monoclinic HfO2 [P21/c], N on O's site next to Sr on Hf's site, charge +2, spin 1/2, on the O site with 3 Hf at a mean 2.08 Å, about C1 symmetry, nucleus: Hf with 7 O at 2.02 to 2.24 Å and 1 N at 2.56 Å, 2.56 Å from the atom with the most spin | r2SCAN on HSE06 geometries (remark: the isotropic part lacks core polarization) | isotropic ¹⁷⁷Hf hyperfine coupling a: 14.1 MHz | axial ¹⁷⁷Hf hyperfine coupling b (A∥ = a + 2b): 0.90 MHz
HfZrO4 [Pc], F on O's site next to F on O's site, polar orthorhombic phase, Hf and Zr in alternate (001) planes, charge -1, spin 1/2, on the O site with 1 Hf and 2 Zr at a mean 2.11 Å and the O site with 1 Hf and 2 Zr at a mean 2.11 Å, about C1 symmetry, nucleus: Hf with 7 O at 2.04 to 2.23 Å, 3.5 Å from the atom with the most spin | r2SCAN on HSE06 geometries (remark: hardly checked against measurements for such a metal; this charge is never the stable one; the isotropic part lacks core polarization) | isotropic ¹⁷⁷Hf hyperfine coupling a: -13.4 MHz | axial ¹⁷⁷Hf hyperfine coupling b (A∥ = a + 2b): 2.10 MHz